DFT results

ωB97M-V/SMD//B3LYP-D4 run on fourth transition state in the aqueous cleavage of the Si-N bond of Si(NHSiH3)2(OH)-NHSiH3 (a cluster model of silicon nitride) by HF with H3PO4, 3 further explicit waters, etchant at 1 mol/L, its parts already together, associative path; at this point: Si-O breaks finished: Wiberg index of the scissile Si–N bond to the leaving group = 0.74, charge of the central Si in Knizia's intrinsic atomic orbital scheme = 1.79 e, intrinsic atomic orbital (IAO) charge of the departing nitrogen = -1.19 e
ωB97M-V/SMD//B3LYP-D4 run on the first transition state in the aqueous cleavage of the Si-N bond of Si(NHSiH3)2F-NHSiH3 (a cluster model of silicon nitride) by NH3, 3 further explicit waters, etchant at 1 mol/L, associative path; at this point: Si-O forms and H transfer finished: Wiberg index of the scissile Si–N bond to the leaving group = 0.76, charge of the central Si in Knizia's intrinsic atomic orbital scheme = 1.79 e, intrinsic atomic orbital (IAO) charge of the departing nitrogen = -1.16 e, Wiberg bond order of the Si–O bond being formed = 0.21
ωB97M-V/SMD//B3LYP-D4 run on the sixth transition state in the aqueous cleavage of the Si-N bond of Si(NH2)3-NHSi(CH3)3 (a cluster model of SiCN) by water (helped by H3PO4), 3 further explicit waters, etchant at 1 mol/L, associative path; at this point: H transfer finished: Wiberg index of the scissile Si–N bond to the leaving group = 0.60, charge of the central Si in Knizia's intrinsic atomic orbital scheme = 1.73 e, intrinsic atomic orbital (IAO) charge of the departing nitrogen = -1.08 e
ωB97M-V/SMD//B3LYP-D4 run on fourth transition state in the aqueous cleavage of the Si-N bond of Si(NH2)2F-NHSiH3 (a cluster model of silicon nitride) by HF2⁻, 6 further explicit waters, etchant at 1 mol/L, associative path; at this point: Si-N breaks finished: Wiberg index of the scissile Si–N bond to the leaving group = 0.08, charge of the central Si in Knizia's intrinsic atomic orbital scheme = 1.93 e, intrinsic atomic orbital (IAO) charge of the departing nitrogen = -1.02 e
ωB97M-V/SMD//B3LYP-D4 run on third transition state in the aqueous cleavage of the Si-N bond of Si(NH2)2F-NHSiH3 (a cluster model of silicon nitride) by acid hydrolysis with H3O⁺, 1 further explicit water, etchant at 1 mol/L, associative path; at this point: Si-O forms and H transfer finished: Wiberg index of the scissile Si–N bond to the leaving group = 0.54, charge of the central Si in Knizia's intrinsic atomic orbital scheme = 1.82 e, intrinsic atomic orbital (IAO) charge of the departing nitrogen = -1.10 e, Wiberg bond order of the Si–O bond being formed = 0.40
ωB97M-V/SMD//B3LYP-D4 run on third transition state in the aqueous cleavage of the Si-N bond of Si(NHSiH3)2F-NHSiH3 (a cluster model of silicon nitride) by water (helped by F⁻), 3 further explicit waters, etchant at 1 mol/L, associative path; at this point: Si-N breaks finished: Wiberg index of the scissile Si–N bond to the leaving group = 0.19, charge of the central Si in Knizia's intrinsic atomic orbital scheme = 1.83 e, intrinsic atomic orbital (IAO) charge of the departing nitrogen = -0.99 e
ωB97M-V/SMD//B3LYP-D4 run on second intermediate in the aqueous cleavage of the Si-N bond of Si(NH2)(OH)2-NHSiH3 (a cluster model of silicon nitride) by F⁻, 3 further explicit waters, etchant at 1 mol/L, associative path; at this point: adduct finished: Wiberg index of the scissile Si–N bond to the leaving group = 0.35, charge of the central Si in Knizia's intrinsic atomic orbital scheme = 1.85 e, intrinsic atomic orbital (IAO) charge of the departing nitrogen = -0.94 e, Si-F Wiberg bond order (new bond) = 0.51
ωB97M-V/SMD//B3LYP-D4 run on second intermediate in the aqueous cleavage of the Si-N bond of Si(SiH3)(NH2)2-NHSiH3 (a cluster model of silicon-rich nitride) by water, 3 further explicit waters, in pure water, associative path; at this point: adduct finished: Wiberg index of the scissile Si–N bond to the leaving group = 0.43, charge of the central Si in Knizia's intrinsic atomic orbital scheme = 1.39 e, intrinsic atomic orbital (IAO) charge of the departing nitrogen = -0.95 e, Si-O Wiberg bond order (new bond) = 0.77